Within hybrid DFT (HSE06), the (010) facet of orthorhombic ytterbium(II) bromide (YbBr$_2$) (Pnnm) (16.9 Å film) (remark: 4f levels left out) is found to have a conduction band minimum below the vacuum level of 2.64 eV. A (110)-cut slab of Cs$_2$Ga$_2$As$_2$O (about 8 Å thick (on the ordered crystal's own axes), with K for the outermost Cs) was studied in DFT (PBEsol), where its conduction band minimum below the vacuum level equals 2.34 eV. A two-dimensional crystal of trigonal Li$_2$PtBr$_6$ (P$\bar{3}$1m) (3 layers) was studied in r²SCAN+D3(BJ), where its conduction band minimum below the vacuum level equals 5.25 eV. The (001) facet of tetragonal Rb$_2$SrSnTe$_4$ (I$\bar{4}$2m) (11.9 Å film) was studied in EV93, where its conduction band minimum below the vacuum level equals 3.66 eV. The (010) surface of GaAl2PSb2 (Cm) (10.5 Å film) was studied in DFT (r2SCAN), where its conduction band minimum below the vacuum level equals 4.23 eV. Within HSEsol, the (100) surface of Li2ZrO3 (Cmmm) (4.2 Å film) is found to have a conduction band minimum below the vacuum level of 1.13 eV. Within hybrid DFT (HSE06), the (11$\bar{2}$0) facet of rhombohedral InSbO$_3$ (R3m) (5.9 Å film) (remark: doubtful: the cells may differ in a second way, such as a distortion that only some of them made, so their differences needn't come from the stated change) is found to have a conduction band minimum below the vacuum level of 3.26 eV. Within DFT (r2SCAN), the (10$\bar{1}$0) facet of rhombohedral ZnRhF$_6$ (R$\bar{3}$) (7.2 Å film) is found to have a conduction band minimum below the vacuum level of 7.94 eV. A two-dimensional crystal of monoclinic ordered Sn$_{0.8}$Ge$_{0.2}$Se$_2$ (C2/m) (2 layers) was studied in rVV10, where its conduction band minimum below the vacuum level equals 5.77 eV. The (010) facet of monoclinic ordered Sn$_{0.75}$Ge$_{0.25}$Se (P2/c) (16.6 Å film) was studied in DFT (r2SCAN), where its conduction band minimum below the vacuum level equals 3.99 eV. Within hybrid DFT (HSE06), the (11-20) surface of InSbTe2 (R3m) (6.4 Å film) is found to have a conduction band minimum below the vacuum level of 4.13 eV. The (11$\bar{2}$0) facet of rhombohedral LaTlSSe (R3m) (4.3 Å film) was studied in rMS-RPBEl, where its conduction band minimum below the vacuum level equals 2.01 eV. Within DFT (PBEsol), the (010) surface of B3NPAs (Cm) (5.9 Å film) is found to have a conduction band minimum below the vacuum level of 4.33 eV. The (010) surface of Ag2CdSiSeTe3 (Cm) (8.8 Å film) was studied in DFT (r2SCAN), where its conduction band minimum below the vacuum level equals 4.28 eV. The (100) facet of tetragonal BaMgBiH (P4/nmm) (7.1 Å film) was studied in DFT (r2SCAN), where its conduction band minimum below the vacuum level equals 2.62 eV. The (311) surface of CaF2 (Fm-3m) (9.8 Å film) was studied in DFT (PBEsol), where its conduction band minimum below the vacuum level equals 1.46 eV. Within MS-B86bl, the (11$\bar{2}$0) facet of hexagonal FrPbCO$_3$F (P$\bar{6}$m2) (13.5 Å film) is found to have a conduction band minimum below the vacuum level of 1.63 eV. Within MS-B86bl, a neutral C antisite on the N site in a sheet of NiCuC$_4$N$_4$ (20-atom cell) is found to have a conduction band minimum below the vacuum level of 5.63 eV. The (010) surface of TeSe (P212121) (6.6 Å film) was studied in HSEsol (remark: doubtful: this k-mesh is coarse for a metal), where its conduction band minimum below the vacuum level equals 4.06 eV. The (110) facet of tetragonal SrPbSe$_2$ (P4/mmm) (9.2 Å film) was studied in BLYP, where its conduction band minimum below the vacuum level equals 2.81 eV. Within BEEF-vdW, the (010) facet of monoclinic Ba$_2$BiSbO$_6$ (9.0 Å film) is found to have a conduction band minimum below the vacuum level of 4.15 eV. The (010) surface of Sn2BiSbSe5 (Cm) (11.7 Å film) was studied in DFT (r2SCAN), where its conduction band minimum below the vacuum level equals 3.74 eV. The (100) facet of tetragonal CsRbBr$_2$F$_2$ (I4mm) (8.3 Å film) was studied in HSEsol+SOC, where its conduction band minimum below the vacuum level equals 2.48 eV. Within hybrid DFT (HSE06), the (110) facet of tetragonal ZrWO$_4$ (I4$_1$/amd) (3.5 Å film) (remark: doubtful) is found to have a conduction band minimum below the vacuum level of 3.48 eV.